Calculated properties

crystal	space group	case	method	shortest nitrogen-ruthenium distance [Å]
Ru	P63/mmc	Cl-N pair (Cl off-centre on a vacant Ru site and interstitial N), 96-site supercell, 2.50 Å apart, sharing no host neighbours, Cl beside 3 Ru, N beside 5 Ru	r2SCAN	1.96